Computed values

ordered Hg0.5Zn0.5Te (P3m1) | Stillinger-Weber (force field) | volume per atom 30.9 A^3/atom
Tl3ClBr2 (P-6m2) | PET-MAD-S 1.6 (machine-learned potential) | bulk modulus B0 19 GPa
1T-TiSe2, +2% (0001) biaxial strain, out-of-plane dimension fixed | LDA (remark: doubtful: the average over energy may be far from the value at the Fermi level itself, and can even change the other way) | near-Fermi-level density of states (DOS, window half-width ≈ 0.2 eV) 0.343 states/eV per atom
HgCdSeTe (I-4m2) | MACE-MPA-0 (machine-learned potential) | bulk modulus B0 36 GPa
PdAgLi2 (Fm-3m) | PET-MAD-S 1.6 (machine-learned potential) | bulk modulus B0 63 GPa
TiMg2GeO6 (R3) | PW91 | calculated lowest direct band-gap energy E_dir 3.192 eV
2H-WSe2, pressurized to 3 GPa | GLLB-SC | calculated lowest direct band-gap energy E_dir 1.923 eV; vs experiment: WSe2 (2H, P63/mmc) at ambient pressure: smallest direct gap = 1.78 eV (single crystal, 117 K, A exciton series limit, n = 2 to 5, thickness above 200 nm, exciton absorption series)
FeRuBi2O6 (R3) | PBEsol (remark: doubtful: the average over energy may be far from the value at the Fermi level itself, and can even change the other way) | near-Fermi-level density of states (DOS, window half-width ≈ 0.2 eV) 0.675 states/eV per atom | DOS spin polarization near EF 21.79 %
cubic perovskite TiSrO3, pressurized to 2 GPa | GW (G0W0 from PBE) | calculated electronic band gap 3.34 eV; vs experiment: TiSrO3 (perovskite, Pm-3m) at ambient pressure: band gap = 3.25 eV (indirect)
AlInPSb (Pmm2) | PBE0@PBE | calculated electronic band gap 1.28 eV
Ti2CaBaO6 (P4mm), biaxially strained by +2% in the (001) plane | PBE | elastic strain energy 5.481 meV atom⁻¹ | mean biaxial stress (tension positive) 3.728 GPa
Ge2NCl, sheet, -1% biaxial strain in its plane | PBE | E_vac − E_CBM 4.09 eV
MgKSb (P4/nmm), biaxially strained by -3% in the (001) plane | PBEsol | calculated lowest direct band-gap energy E_dir 1.502 eV
HgCr2S4 (Fd-3m), -3% uniaxial strain along [001], other dimensions held | PBEsol | net spin moment 0.85 Bohr magnetons per atom; vs experiment: unstrained HgCr2S4 (spinel, Fd-3m): saturation moment per atom = 0.78 μB (in a saturating field, metamagnetic, spiral order in zero field)
ZrS2 (P21/c), -0.75% [001] uniaxial strain | GFN1-xTB (tight binding) (remark: doubtful) | electron effective mass 3.06 mₑ
PtPdS2 (P-3m1) | PBEsol | near-Fermi-level density of states (DOS, window half-width ≈ 0.2 eV) 0.434 states/eV per atom | avg. Fermi velocity vF 3.912 10⁵ m/s